According to r2SCAN on HSE06 geometries, a Mn–Al defect pair (Mn_Ga–Al_Ga) in wurtzite gallium nitride (P6_3mc, No. 186) (charge +1, spin 3/2, about C1 symmetry, nucleus: Ga with 4 N at 1.93 to 2.00 Å, 3.21 Å from the atom with the most spin) has a quadrupole coupling eQVzz/h of ⁶⁹Ga of 15.7 MHz and a net spin on the atom (in its Voronoi cell) of 0.011 electrons.

According to PBEsol on r2SCAN geometries, an Y dopant on an Ir site in iridium oxide (IrO2) (P4_2/mnm, No. 136) (element-rich limits at μi = μi(pure element) or where a vacancy formation energy reaches zero, other compounds neglected) (remark: not checked against measurements) has a solution energy (Ir-rich, Y from bulk Y) of -5.54 eV and a solution energy (O-rich, Y from bulk Y) of -8.19 eV.

At the HSE06-D3(BJ)//r2SCAN+rVV10 level, the reaction Al* + 3 F* + 2 iPrOH(g) → AlF(OiPr)2(g) + 2 HF(g) at the added Al atom (originally bonded to 5 F) on α-AlF3(01-12) decorated with a single added AlF3 unit (simulation cell with a 1.92 nm² cross-section parallel to the surface) (remark: r2SCAN+rVV10 missed its lab check on which materials etch) shows an overall reaction energy per atom removed of 4.08 eV.

According to HSE06 ΔSCF, an O atom (bonded to 2 Si at 1.67 to 1.71 Å and 1 Hf at 2.44 Å; 3.2 Å from the defect's centre; 1.5 Å into the amorphous SiO2 from the interface) at interstitial H (charge +1; 0.1 Å into the amorphous SiO2 from the interface) in a stack of amorphous HfO2 on amorphous SiO2 (remark: atoms' shifts narrowly missed their lab check; one small model of the interface) has a core-level O 1s binding-energy shift (relative to the same atom without the defect) of 0.50 eV.

At the DFT-PBEsol level, Bi_1 on monolayer MoTe2 (remark: the same calculation in r2SCAN+rVV10 missed its lab check on metal adatoms; a closer site of lower spin may have been missed) shows an adsorption energy from the free atom (negative if bound) of -0.460 eV.

At the HISS level, a near-interface H interstitial at SiO2 on GaN(1-100) (5.3 Å deep on the GaN side of interface 1, q = +1 bonds to 1 N, q = -1 bonds to 3 Ga) (remark: one site in one model; its depth differs with its charge; the same calculation in HSE06 missed its lab check) shows an effective correlation energy U (charge 0) of -1.85 eV.

According to DFT (r2SCAN), an O atom (bonded to 1 Ga and 2 Zn; 3.12 Å from the defect) (the higher in coupling of 2 such) at interstitial H (charge -1; as H on metal; nearest metals Zn at 1.7 Å, Zn at 1.7 Å, Zn at 3.1 Å, Zn at 3.1 Å and Zn at 3.3 Å) in amorphous In-Ga-Zn-O (In:Ga:Zn = 1:3:6) (remark: such values missed their lab check; a learned potential made the glass; usually not the lowest form at this charge) has a quadrupole coupling C_Q of ¹⁷O of 4.97 MHz and a field-gradient asymmetry η of 0.31.

At the DFT (r2SCAN) level, Mn diffusion by exchange with a vacancy in vanadium aluminum carbide (V2AlC) (P6_3/mmc, No. 194) (on the Al sublattice, in a pair with one Al vacancy) (remark: this method missed its lab check) shows an activation energy of diffusion at a fixed vacancy concentration of 1.04 eV.

At the DFT (r2SCAN) level, N at a vacancy of Pt near Pt on Al's site in PtAl2 (Fm-3m) (remark: not checked against measurements) shows a formation energy relative to that of interstitial N next to a vacancy of Al of -0.56 eV.

At the r2SCAN+rVV10 level, wurtzite Al0.75Sc0.25N doped with O (6.25% of anion sites), charge-compensated by cation vacancies (2.08% of cation sites) ((0001) epitaxial film, -1% biaxial strain, alloy modeled by one Al35Sc12N45O3 SQS, polarization reversal of 48 formula units along the lowest path found without constraints) shows a volume per cation site (at the transition state) of 22.49 Å³, a c/a ratio (at the transition state) of 1.602 and a computed band gap (at the transition state) of 3.7 eV.

At the DFT (r2SCAN) level, Ag diffusion by exchange with a vacancy in RuTi (Pm-3m, No. 221) (on the Ru sublattice, in a pair with one Ru vacancy) (remark: not checked against measurements; an upper bound; activation energies built on it missed their lab check) shows a migration barrier (in all three dimensions) of 4.00 eV and a top of the highest hop in which the guest moves (above the lowest guest-vacancy pair) of 3.38 eV.

According to r2SCAN on HSE06 geometries, a Mg–Ge defect pair (Mg_Al–Ge_Al) in α-alumina (R-3c, No. 167) (charge +1, spin 1/2, about C1 symmetry, nucleus: O with 4 Al at 1.84 to 2.06 Å, 2.73 Å from the atom with the most spin) (remark: HSE06, which gave the structure, may spread the hole too far) has a quadrupole coupling eQVzz/h of ¹⁷O of 2.15 MHz and a net spin on the atom (in its Voronoi cell) of 0.051 electrons.

At the HSE06-D3(BJ)//r2SCAN+rVV10 level, the etch step (*Si)2(*SiF)SiF + CF3(g) → (*Si)2SiF(CF3) + *SiF• (CF3• breaking the Si-Si dimer bond) on Si(100)-(2×1), with one F on each dimer atom (1.18 nm² cell) (remark: its k-points omit Γ, so the gap may be too wide) shows a computed gap of the thin slab with its surface states (before the step) of 1.88 eV, a highest occupied level of the slab (before the step, relative to vacuum) of -7.13 eV, a lowest unoccupied level of the slab (before the step, relative to vacuum) of -5.25 eV, a computed gap of the thin slab with its surface states (at the transition state) of 1.34 eV and a computed gap of the thin slab with its surface states (with the products adsorbed) of 1.62 eV.

According to r2SCAN ΔSCF on r2SCAN+rVV10 geometries, a Si atom (in F3Si; bonded to 3 F, and to O of the surface) of reacted SiF4 (split into F3Si (on O and Ti) and F (on Ti)) on clean anatase-TiO2(101) slab (areal coverage of 0.86 per square nanometer) (remark: not checked against measurements; other products may be lower) has a core-level Si 2p3/2 binding-energy shift (relative to Si bonded to 4 F in gaseous SiF4) of -2.42 eV, an initial-state part of the Si 2p3/2 shift (relative to Si bonded to 4 F in gaseous SiF4) of -0.48 eV and a final-state (screening) part of the Si 2p3/2 shift (relative to Si bonded to 4 F in gaseous SiF4) of -1.94 eV.

According to DD-r2SCAN, a F–C defect pair (F_C–C_Si) in 4H-silicon carbide (at the hexagonal Si site and the quasi-cubic C site, total magnetic moment 0 μB (charge +3) and 1 μB (charge +2), metastable state of charge +3) (remark: such values missed their lab check) has a relaxation energy (charge +3, from the geometry of charge +2) of 0.39 eV, a Huang Rhys factor (charge +3, from the geometry of charge +2) of 4.6, an effective phonon energy (charge +3, along the +3/+2 configuration coordinate) of 80 meV, a relaxation energy (charge +2, from the geometry of charge +3) of 0.37 eV, a Huang Rhys factor (charge +2, from the geometry of charge +3) of 4.4 and an effective phonon energy (charge +2, along the +3/+2 configuration coordinate) of 77 meV.

According to r2SCAN on HSE06 geometries, a Ti–Ge defect pair (Ti_Zr–Ge_Zr) in monoclinic zirconia (charge +1, spin 1/2, about C1 symmetry, nucleus: O with 3 Zr at 2.06 to 2.16 Å, 2.78 Å from the atom with the most spin) (remark: a lower, rearranged state exists; in a test radical the isotropic part was over 25% off the all-electron value) has an isotropic ¹⁷O hyperfine coupling a of -6.39 MHz and an axial ¹⁷O hyperfine coupling b (A∥ = a + 2b) of -5.80 MHz.

According to r2SCAN+rVV10//rev-vdW-DF2, SiH3SiHSiH3 adsorbed on the Ni/Si-terminated (111) surface of NiSi precovered with 1.9 Me-amd per nm² (1.54 nm² cell, Me-amd: N,N'-dimethylacetamidinate) (remark: the same calculation in rev-vdW-DF2 missed its lab check on clean surfaces; the layer rearranges into a higher form than its reference, and a lower one may exist; the search may have missed a lower arrangement of the layer; the clean surface's cell may differ in width) has a change in adsorption energy from the clean surface (positive if weaker) of 0.27 eV.

At the r2SCAN ΔSCF on r2SCAN+rVV10 geometries level, a surface In atom (bonded to 5 O, and to O of the adsorbate; 1.4 Å below the adsorbate-free surface's top heavy atom; one of 2 alike) beside the adsorbed product of the step OH* + MeOH → OMe* + H2O on hydroxylated bixbyite In2O3(111), with 3.4 bridging OH per nm² (coverage 0.56 per nm²) (remark: its calibration, in a metal, may not carry over; the product may have lower forms) shows a core-level In 3d5/2 binding energy (from the vacuum level of the adsorbate-free surface, calibrated to one measured line) of 448.43 eV.

At the r2SCAN-D4//ωB97X-D3(BJ) level, the gas-phase ion-pair formation e⁻ + Sc(OH)(OiPr)2 → Sc(OiPr)2⁺ + OH⁻ + e⁻ (remark: not checked against measurements) shows a thermochemical threshold energy at 0 K of 9.08 eV.

At the TASK on r2SCAN+rVV10 geometries level, Te-site-doped 2H-MoTe2 (P63/mmc) with an atomic ratio I/(Te + I) of 1% (2.6×10²⁰ cm⁻³) (bulk layered structure, periodically repeated neutral impurities, r2SCAN+rVV10 lattice of the pure host, spin-orbit coupling not included) (remark: the same calculation in HSE06 missed its lab check) shows a rise of the absorption edge (undoped host with as many electrons in rigid bands) of 0.032 eV, an optical effective mass (undoped host with as many electrons in rigid bands) of 0.692 m_e and a unscreened plasma energy (undoped host with as many electrons in rigid bands) of 0.719 eV.

At the r2SCAN+rVV10 level, a CuInP2Se6 monolayer isostructural with monolayer CuInP2S6 (at +1% biaxial strain, uniform polarization reversal at fixed lattice, starting with the dipole pointing up, s is the path length over all atoms) (remark: not checked against measurements) shows an energy relative to the start at s = 0.24 Å of 17.4 meV per 10-atom cell, an energy relative to the start at s = 0.48 Å of 55.0 meV per 10-atom cell, an energy relative to the start at s = 0.73 Å of 93.1 meV per 10-atom cell, an energy relative to the start at s = 1.01 Å of 123.6 meV per 10-atom cell, an energy relative to the start at s = 1.25 Å of 136.2 meV per 10-atom cell and an energy relative to the start at s = 1.51 Å of 136.6 meV per 10-atom cell.

According to HSE06 on r2SCAN geometries, an O atom (bonded to 1 In and 3 Zn; 2.85 Å from the defect) at an O vacancy holding one H (charge +1; as H on metal; the missing O was bonded to 2 In and 2 Zn; nearest metals Zn at 1.9 Å, Zn at 2.2 Å, In at 2.4 Å, In at 2.4 Å and Zn at 3.1 Å) in amorphous In-Zn oxide (In:Zn = 1:3) (remark: such values missed their lab check; a learned potential made the glass) has a quadrupole coupling C_Q of ¹⁷O of -3.46 MHz.

At the B2GP-PLYP-D3(BJ)//ωB97X-D3(BJ) level, the gas-phase dissociative electron attachment e⁻ + CrO2(OH)(OiPr) → CrO2(OH)⁻ + OiPr (remark: not checked against measurements; the double hybrid and the other functionals disagree) shows a thermochemical threshold energy at 0 K of 2.20 eV.

At the rev-vdW-DF2 level, the elementary step CpAl(CH3CH(CH2)CH3)2* → CpAl(CH3CH(CH2)CH3)* + CH3CH(CH2)CH3* over CoAl(110) with mixed Al/Co termination (remark: this method missed its lab check; an adsorbate's ring lies on the surface, and has nearly left its metal) shows an activation barrier from the adsorbed reactant of 0.36 eV.

According to r2SCAN-D4/SMD//B3LYP-D4, N(CH3)4⁺-assisted Si–N cleavage by aqueous OH⁻ in the Si(CH3)3-NHSiH3 model of SiCN (1 M pre-complexed etchant, +3 explicit H2O, associative route) (remark: this method missed its lab check; the change with temperature is unreliable; ωB97M-V's Si-N barriers are far below those from measured etch rates) has a log10 of the Eyring rate per bond in s⁻¹ (80 °C, 1 mol/L of preassociated etchant) of -1.4.

At the ωB97M-V/SMD//B3LYP-D4 level, the Si–O bond-breaking reaction of HF with the hafnium silicate cluster SiF3-OHf(OH)3 in water (associative pathway, 3 additional explicit waters, etchant concentration 1 mol/L) (remark: this method missed its lab check; includes the metal's uptake of water; the metal may hold too few waters; forms with a further bridge, which can be much lower, were left out) shows a Gibbs energy of the reactant complex relative to the separated reactants (25 °C) of -55.4 kJ/mol, a Gibbs energy of the first transition state relative to the separated reactants (Si-F forms, 25 °C) of -46.7 kJ/mol, a Gibbs energy of the first intermediate relative to the separated reactants (adduct, 25 °C) of -73.1 kJ/mol, a Gibbs energy of the second transition state relative to the separated reactants (2 H transfers, 25 °C) of -29.8 kJ/mol, a Gibbs energy of the second intermediate relative to the separated reactants (adduct, 25 °C) of -50.5 kJ/mol and a Gibbs energy of the third transition state relative to the separated reactants (Si-O forms, 25 °C) of -35.9 kJ/mol.

According to optB88-vdW//rev-vdW-DF2, the reaction Ti(N(CH3)2)2Cl2* → Ti(N(CH3)2)2Cl* + Cl* on Si-terminated C54-TiSi2(111) precovered with 17.6 Ti per nm² (1.36 nm² of surface per periodic cell) (remark: the same calculation in rev-vdW-DF2 missed its lab check on clean surfaces' barriers; the program warned about an electronic state; an adsorbed state may be short-lived; it may split as it lands) has an activation barrier from the adsorbed reactant of 0.21 eV.

According to HSE06-D3(BJ)//r2SCAN+rVV10, the reaction GeH3SiH3(g) + H* → GeH3* + SiH4(g) (exchange with a surface group; the two bonds swap partners) at a surface Sn atom next to Ge on Ge(001)-(2×1)-H surface (cell cross-section 2.56 nm² parallel to the surface) (remark: not checked against measurements) has an activation barrier (from the adsorbed state) of 1.77 eV, a transition-state energy (relative to the separated reactants) of 1.24 eV and an overall barrier (largest rise from any state to a later one, desorption included) of 1.77 eV.

According to DD-RSH-CAM, a Mo dopant on an Al site in luzonite-type Ga0.75Al0.25As (ordered alloy) has a distance from the Mo atom to its nearest neighbour, As (charge +1) of 2.46 Å, a displacement of the Mo atom from the lattice site (charge +1) of 0.02 Å, a distance from the Mo atom to its nearest neighbour, As (charge 0) of 2.49 Å, a displacement of the Mo atom from the lattice site (charge 0) of 0.15 Å, a distance from the Mo atom to its nearest neighbour, As (charge -1) of 2.52 Å and a displacement of the Mo atom from the lattice site (charge -1) of 0.05 Å.

At the r2SCAN on HSE06 geometries level, a Cu–Ga defect pair (Cu_i–Ga_Si) in alpha-quartz silica (P3_221, No. 154) (charge -1, spin 1/2, about C1 symmetry, nucleus: O with 2 Si at 1.60 to 1.64 Å, 3.24 Å from the atom with the most spin) (remark: this charge is never the stable one) shows a quadrupole coupling eQVzz/h of ¹⁷O of -4.97 MHz and a net spin on the atom (in its Voronoi cell) of 0.036 electrons.

At the transition-state theory on HSE06-D3(BJ)//r2SCAN+rVV10 level, the reaction Si2H6(g) + H* → Si2H5* + H2(g) (exchange with a surface group; the molecule's Si atom gives one of its own H atoms to the leaving group, and takes the surface's) at a surface Ge atom on Ge(001)-(2×1)-H surface (cell cross-section 2.56 nm² parallel to the surface) (remark: not checked against measurements) shows a log10 of the rate of crossing the barrier in s⁻¹ (from the gas at 1 Torr, per free site, 300 °C) of -11.5, a log10 of the rate of crossing the barrier in s⁻¹ (from the gas at 1 Torr, per free site, 400 °C) of -9.3, a log10 of the rate of crossing the barrier in s⁻¹ (from the gas at 1 Torr, per free site, 500 °C) of -7.6, a log10 of the rate constant of crossing the barrier in s⁻¹ (from the adsorbed state, 300 °C) of -5.4, a log10 of the rate constant of crossing the barrier in s⁻¹ (from the adsorbed state, 400 °C) of -2.6 and a log10 of the rate constant of crossing the barrier in s⁻¹ (from the adsorbed state, 500 °C) of -0.4.

According to hybrid DFT (HSE06), Si on Ta's site in a stack of amorphous Ta2O5 between TiN(001) electrodes with 5.2 more O per nm² (2.7 Å from the electrode's outer plane at interface 1, at a site bonded to 1 N + 6 O, 8.6×10¹³ per cm²) (remark: one site in one model) has a number of Bader electrons that the electrode gains from the defect of -0.50 and a Bader charge of the Si atom of 3.30 e.